Calculated properties

PET-MAD-S 1.6 (machine-learned potential) run on In2GaPAs2 (No. 8) finished: incompressibility = 61 GPa
PET-OMat-S (machine-learned potential) run on RuPd2Bi3 (No. 167) finished: incompressibility = 92 GPa
PET-MAD-S 1.6+D3(BJ) (machine-learned potential) run on ordered AlAs0.5Sb0.5 (No. 8) finished: incompressibility = 60 GPa
PET-MAD-S 1.6 (machine-learned potential) run on Al5InP2As3Sb (No. 8) finished: incompressibility = 65 GPa